Calculated properties

crystal; symmetry; case; theory; bulk elastic modulus [GPa]
rock-salt VC; Fm-3m; -; r2SCAN; 323
orthorhombic Ti2NiAs; Pmn2_1; -; PBE; 147
tetragonal HfNiOs2; P4/mmm; -; r2SCAN; 268
LiCuO; P4/mmm; -; r2SCAN+rVV10; 97
tetragonal Eu2TaO2N2; I4/mmm; -; r2SCAN+rVV10; 177
calcite-type VBO3; R-3c; -; r2SCAN+U; 204
Ac3O3I2Cl; P21/m; no spin; r2SCAN+rVV10; 33
rhombohedral lead metastannate (PbSnO3); R-3; -; r2SCAN+rVV10; 48